crystal; method; remark; result; experiment
P63/mmc AuSn(10-11) on P63/mmc BN(0001), fit 2; r2SCAN+rVV10; this method failed a lab check: work of separation; work of separation 0.402 J/m²; -
monoclinic HfZrO4(102) [ferroelectric hafnia (210)] with a V2AlC(0001) overlayer; r2SCAN+rVV10; -; "shortest distance across 2.06 Å; interface dipole 1.72 eV"; -
InxGa1−xAs (x = 0.8125)/AlAs1−xSbx (x = 0.5), (001) orientation, at the in-plane lattice constant of InAs; HSE06+SOC; -; "electron barrier from the first layer into the second 1.03 eV; hole barrier from the first layer into the second 0.0555 eV; theoretical first layer's gap 0.262 eV; theoretical second layer's gap 1.35 eV"; -
tetragonal MgTi2O4; r²SCAN; -; "density 4.01 g/cm³; energy above competing phases 16 meV/atom; cohesive energy 6.30 eV/atom"; MgTi2O4 (spinel, Fd-3m): density 4.05 g/cm³ (pycnometry)